DFT results

- tetragonal CdHfN2 (I4_1/amd): WC hole effective mass m_h* harmonically averaged over directions 0.560 m_0, Hill shear modulus 92.16 GPa, VRH Young's modulus 238.1 GPa, c11 347.0 GPa, c12 174.3 GPa